Calculated properties

Calculations on beta-O in R-3m (-1% biaxial strain in the (0001) plane) with HSE06+D3 yield a magnetization M of 1.0 μB/atom. Calculations on CrAsSe in Pca21 (spins up-down-up-down) with M06-SX yield a magnetization M of 0.0 μB/atom.